[DD-PBE0] N on O's site in amorphous InGaZnO4 (cooled at 270 K/ps), at an O site originally bonded to Zn at 2.00 Å, Zn at 2.00 Å, In at 2.09 Å, Ga at 2.26 Å (remark: a learned potential made the glass; not checked against measurements, and a related check on crystals missed; a single hole may be bound too weakly; one site in one model; includes a lasting rearrangement of the glass): effective correlation energy U = 0.00 eV
[r2SCAN-D4//ωB97X-D3(BJ)] gas-phase reaction HfI4 + Si(NH2)(OSiH3)3 → Hf(NH2)I3 + SiI(OSiH3)3, second reactant: a molecular model of an amino group on oxide; surface modeled: silicon oxynitride (remark: not checked against measurements; the saddle lies below the separated products; another of the model's groups binds in the highest saddle, which may lie too low): enthalpy of activation at 298 K (singlet pathway, from separated reactants) = 34.5 kJ/mol
[ωB97M-V/SMD//B3LYP-D4] 1st TS of Si-Ge scission in SiGe wet etching (etchant HF, water solvent, cluster model Si(GeH3)2F-GeH3), 3 further explicit waters, etchant at 1 mol/L, associative path; at this point: Si-F forms and 2 H transfers: Wiberg bond index (WBI) for the Si-Ge bond to the departing group = 0.96, intrinsic atomic orbital partial charge on the central silicon atom = 0.69 e, IAO charge on the leaving Ge = 0.22 e, forming-bond Si–F Wiberg index = 0.17
[r2SCAN+rVV10] In/Gd co-substituted wurtzite AlN with cation-site fractions of 4.17% In and 4.17% Gd, 0 GPa, Al44In2Gd2N48 quasirandom supercell, single configuration: mean Z* of Al normal to the c axis = 2.56 e, mean Z*_∥(Al), parallel to c = 2.70 e, mean Z* of In normal to the c axis = 2.64 e, mean Z*_∥(In), parallel to c = 2.76 e, mean Z* of Gd normal to the c axis = 3.13 e, mean Z*_∥(Gd), parallel to c = 3.35 e